Calculated properties

| Formula | Space group | Case | Functional | Remark | Result |
|---|---|---|---|---|---|
| In2TeO6 | P312 | (10-12) surface | r2SCAN | may be polar | surface energy 1.25 J/m2 |
| Be₆SiO₈ | Pmn2₁ | - | r2SCAN | - | net magnetic moment 0.00 μB/atom |